Simulation summary

F on O's site in amorphous Ga-Zn oxide (Ga:Zn = 1:2), at an O site originally bonded to Ga at 1.89 Å, Zn at 1.96 Å, Zn at 2.01 Å, Zn at 2.02 Å, Fermi level at the conduction band minimum, against ½F2 and ½O2 | DFT-r2SCAN (remark: a learned potential made the glass; not checked against measurements; one site in one model; in a larger cell the conduction band may take its electrons; the ion has left its site, so it's more like an interstitial near a neutral vacancy) | defect formation energy, q = -1: 0.44 eV